DFT results

| Formula | Space group | Method | Result |
|---|---|---|---|
| C₂₈H₂₆Mn₂N₄O₁₀ | P1̄, #2 | r2SCAN+rVV10 | electrons per atom (filled shells, N 2p) 3.3; band centre from the valence band top (filled shells, N 2p) -5.45 eV; electrons per atom (filled shells, H 1s) 0.6; band centre from the valence band top (filled shells, H 1s) -6.98 eV; electrons per atom (filled shells, Mn 3d) 5.2; band centre from the valence band top (filled shells, Mn 3d) -1.98 eV |
| Rb₃RuO₅ | P3₁21, #152 | r²SCAN | other spins edge below the valence band top 0.05 eV; other spins edge above the conduction band bottom 0.00 eV |
| CrVO₄ | Imma, #74 | HSE06 | calculated least direct gap 2.44 eV |
| Au4InSnSb2 | I4/mmm | r²SCAN | mean Bader charge (Au) -0.66 e; mean Bader charge (In) 0.78 e; mean Bader charge (Sn) 0.79 e; mean Bader charge (Sb) 0.54 e |
| K₃CeBi₃S₈ | R3̄m, #166 | r2SCAN+rVV10 | distance to the next valence band 0.00 eV |
| orthorhombic MnCoSi | - | r²SCAN | mean Bader basin volume (Mn) 10.7 Å³; mean Bader basin volume (Co) 12.7 Å³; mean Bader basin volume (Si) 12.6 Å³ |
| Er₂Ni₂Al | Immm, #71 | r²SCAN | shear modulus 41.2 GPa; Young's modulus 109 GPa; Poisson ratio 0.32; density 8.84 g/cm³; hydrostatic bulk modulus 102 GPa; universal anisotropy index 0.60 |
| Ba₄AcIr₃O₁₂ | C2/m, #12 | r²SCAN | nearest neighbours (Ir–O) 1.91 Å; nearest neighbours (Ac–O) 2.40 Å; nearest neighbours (Ba–O) 2.68 Å |